triclinic Ga16RhSn6SbO40 (space group P1); r²SCANh; computed band gap with spin-orbit coupling 1.60 eV; density 5.89 g/cm³; energy above competing phases 99 meV/atom
orthorhombic (NO2)8Ag(PF6)7F6 (space group Cmmm); HSE06+D3; computed band gap with spin-orbit coupling 3.44 eV; density 2.64 g/cm³; energy above competing phases 20 meV/atom
triclinic La12CuMg5Pt5TaO36 (space group P-1); HSE06; computed band gap with spin-orbit coupling 2.22 eV
orthorhombic Al2WO6 (space group Pbcn); r²SCAN+U; computed band gap with spin-orbit coupling 3.06 eV
triclinic Zn3Be8GeTe12 (space group P1); r²SCANh; computed band gap with spin-orbit coupling 1.38 eV; density 5.19 g/cm³; energy above competing phases 62 meV/atom
cubic Ga8SbAs7 (space group F-43m); HSE06; computed band gap with spin-orbit coupling 0.71 eV; density 5.28 g/cm³; energy above competing phases 18 meV/atom
orthorhombic Y12Si24N43 (space group Cmm2); HSE06; computed band gap with spin-orbit coupling 1.40 eV
triclinic LaBi10AuTa4O28 (space group P1); r²SCAN; computed band gap with spin-orbit coupling 1.36 eV